a-InGaZnO₄ (cooling rate 3 K/ps), O atom (bonded to 1 In and 2 Ga; 2.60 Å from the defect) at interstitial H (charge -1; as H on metal; nearest metals In at 1.8 Å, Ga at 2.1 Å, Ga at 2.6 Å, Ga at 2.8 Å and Ga at 2.8 Å)
functional: HSE06 on r²SCAN geometries
remark: such values missed their lab check; a learned potential made the glass; usually not the lowest form at this charge; includes a lasting rearrangement of the glass
¹⁷O C_Q: -4.11 MHz